First-principles data

Q: What does r2SCAN, for the best-conducting or the mean polarisation give for hexagonal ErFe2Al [No. 194] (remark: above a zero of ε1 at 0.35 eV that is too damped to count)?
A: The ħω_p of the lowest plasmon (most conductive polarisation or polarisation average) is 16.06 eV.

Q: What does Boltzmann equation in r2SCAN+rVV10 give for chalcopyrite BeSnAs$_2$ [I$\bar{4}$2d]?
A: The ratio of coherence conductivity κ$_c$ to total lattice thermal conductivity κ$_L$ at 300 K (BTE with the r2SCAN functional) is 0.43 %, the highest-to-lowest directional ratio of lattice thermal conductivity κ$_l$ at 300 K obtained by solving the BTE with r2SCAN force constants is 1.16, the lattice contribution to the thermal conductivity along the least conducting axis at 300 K, calculated by solving the BTE with the r²SCAN functional is 22.78 W/m·K, the r2SCAN BTE mode-averaged phonon linewidth normalized by frequency at 300 K is 0.28 % and the direction-averaged lattice thermal conductivity κ$_L$ at 300 K from dispersion-corrected r2SCAN is 25.15 W/m·K.